formula  symmetry  method  result
monoclinic Ca3 Ge8 Rh3  No. 12  r²SCAN  average Ca Bader charge 1.37 e; average Rh Bader charge -0.71 e; average Ge Bader charge -0.25 e
tetragonal Al2 Ga2 La1  No. 129  r²SCAN  average La Bader charge 1.41 e; average Ga Bader charge -1.70 e; average Al Bader charge 1.00 e
monoclinic In1 Ru1 Th1  No. 12  r²SCAN  average Th Bader charge 1.48 e; average Ru Bader charge -1.22 e; average In Bader charge -0.26 e
TaNbMo2B4  Amm2  r²SCAN  average Ta Bader charge 1.32 e; average Nb Bader charge 1.25 e; average Mo Bader charge 0.56 e; average B Bader charge -0.93 e
monoclinic Ag1 Au1 Ca2 Sb2  No. 6  r2SCAN+rVV10  average Ca Bader charge 1.41 e; average Ag Bader charge -0.53 e; average Au Bader charge -1.00 e; average Sb Bader charge -0.65 e
U3Ni3Sb4  I-43d  r²SCAN  average U Bader charge 1.49 e; average Ni Bader charge -0.62 e; average Sb Bader charge -0.66 e
cubic Al10 Mn1  No. 227  r²SCAN  average Mn Bader charge -2.29 e; average Al Bader charge 0.23 e
tetragonal Ag1 Ta1 Zr1  No. 129  r²SCAN  average Zr Bader charge 1.14 e; average Ta Bader charge -0.44 e; average Ag Bader charge -0.70 e
tetragonal Ge1 Nb1 O6 Sc1  No. 102  r²SCAN  average Sc Bader charge 2.14 e; average Ge Bader charge 2.58 e; average Nb Bader charge 2.91 e; average O Bader charge -1.27 e
orthorhombic Bi1 Ca1 O5 V1  No. 61  r²SCAN  average Ca Bader charge 1.65 e; average Bi Bader charge 1.94 e; average V Bader charge 2.26 e; average O Bader charge -1.17 e
cubic yttrium scandium aluminum garnet  No. 230  r²SCAN  average Y Bader charge 2.27 e; average Sc Bader charge 2.12 e; average Al Bader charge 2.55 e; average O Bader charge -1.56 e
Ti4TaGe3  I4/mcm  r²SCAN  average Ti Bader charge 1.13 e; average Ta Bader charge 0.33 e; average Ge Bader charge -1.61 e